First-principles data

1. HfSiCSn (P3m1), on the lattice of GeSiCSn: rSCAN density of states within about 0.2 eV of the Fermi energy 0.152 states/eV per atom, ⟨vF⟩ 6.043 10⁵ m/s